Simulation summary

6H-SiC, biaxial ε∥ = +3%, (0001) plane; GLLB-SC; effective mass of electrons: 0.43 mₑ [experiment: unstrained SiC (6H, P63mc): electron mass 0.61 m_e]
Si8CGe7 in C2, No. 5, biaxial ε∥ = +0.75%, (001) plane; DFT-LDA; effective mass of electrons: 0.27 mₑ
MoSe2, sheet, +2.4% uniaxial strain in its plane, at right angles to a shortest lattice vector; GFN1-xTB (tight binding); effective mass of electrons: 0.59 mₑ
vacancy-ordered double perovskite Cs2SnCl6, lattice parameters set to Tl2SnCl6 values; optB88-vdW; effective mass of electrons: 0.41 mₑ
cubic CaTiO3 in Pm-3m, No. 221; DFT (r2SCAN); effective mass of electrons: 0.58 mₑ
PbSnSSe in Amm2, No. 38, ε = -3% along [100], all other strain components zero; DFT-LDA (remark: doubtful: the gap is so narrow that the bands may be inverted); effective mass of electrons: 0.19 mₑ
SnGeO3 in R32, No. 155; DFT (PBE) (remark: doubtful); effective mass of electrons: 0.83 mₑ
Ba3Sc2O6 in I4/mmm, No. 139, lattice parameters set to Ba3In2O6 values; DFT (PBEsol); effective mass of electrons: 1.08 mₑ
Na2Li2SSe in R3m, No. 160; DFT (PBE); effective mass of electrons: 0.30 mₑ
GaAlAs2 in P3m1, No. 156, biaxial ε∥ = -0.75%, (0001) plane; DFT (PBEsol); effective mass of electrons: 0.07 mₑ
Li4NH in I41/a, No. 88, biaxial ε∥ = +2%, (100) plane; revPBE+D3(BJ); effective mass of electrons: 0.60 mₑ
WMo3Se2Te6 in Imm2, +0.75% shear strain between [001] and [100]; rVV10 (remark: doubtful); effective mass of electrons: 0.79 mₑ
Ag2SiO3 in Cmcm; DFT (PBEsol); effective mass of electrons: 0.64 mₑ
HfSn3O8 in Pmmm, No. 47, pressurized to 4.5 GPa; DFT (PBEsol); effective mass of electrons: 0.21 mₑ
BaSrZrTiO6 in Pmm2; DFT (PBEsol) (remark: doubtful: the result may have an error that comes from the set-up or the analysis); effective mass of electrons: 0.62 mₑ
PbSiO3 in Pm-3m, No. 221, biaxial ε∥ = +0.8%, (111) plane; WC; effective mass of electrons: 0.28 mₑ